DFT results

- hexagonal NpCl₃ (P6₃/m, No. 176), (0001) facet, 4.2 Å slab: PBEsol (remark: doubtful) E_vac − E_F 4.64 eV
- monoclinic MgIn₂ (Cm, No. 8), (010) facet, 8.4 Å slab: PBEsol E_vac − E_F 3.61 eV
- monoclinic TaRuSi (P2₁/m, No. 11), (010) facet, 5.6 Å slab: r2SCAN E_vac − E_F 4.60 eV
- orthorhombic KAgF₃ (Pnma, No. 62), (100) facet, 12.3 Å slab: r2SCAN+rVV10 E_vac − E_F 6.31 eV
- triclinic LaAu₃As₂ (P-1, No. 2), (100) facet, 8.4 Å slab: HSE06 E_vac − E_F 3.67 eV
- tetragonal Sc₄Ni₅Zn (P4/mmm, No. 123), (110) facet, 8.8 Å slab: HSEsol E_vac − E_F 3.73 eV
- cubic Ti₆Ga₂O (Fm-3m, No. 225), (111) facet, 18.5 Å slab: r2SCAN E_vac − E_F 4.29 eV
- tetragonal TiNb₂Cu (P4mm, No. 99), (110) facet, 9.2 Å slab: LDA E_vac − E_F 4.62 eV
- rhombohedral FePt₃Ni₃ (R3m, No. 160), (11-20) facet, 6.6 Å slab: r2SCAN E_vac − E_F 4.73 eV
- monoclinic Pd₂Au₃Sn₂ (C2/m, No. 12), (100) facet, 4.6 Å slab: r2SCAN E_vac − E_F 4.48 eV
- tetragonal Nb₃W₄Mo (P4mm, No. 99), (110) facet, 4.5 Å slab: PBEsol E_vac − E_F 4.56 eV
- tetragonal NiAu₄ (I4/m, No. 87), (110) facet, 8.9 Å slab: r2SCAN E_vac − E_F 5.12 eV
- rhombohedral Sc₃Pt₄In (R-3m, No. 166), (10-10) facet, 6.6 Å slab: r2SCAN+SOC E_vac − E_F 3.68 eV
- tetragonal Np (P4/nmm, No. 129), (100) facet, 11.4 Å slab: PBEsol E_vac − E_F 3.65 eV
- hexagonal GaAl₂C (P6₃/mmc, No. 194), (10-10) facet, 5.3 Å slab: HSE06 (remark: doubtful) E_vac − E_F 4.03 eV
- hexagonal Sc₃Zr (P-6m2, No. 187), (11-20) facet, 4.9 Å slab: HISS E_vac − E_F 3.21 eV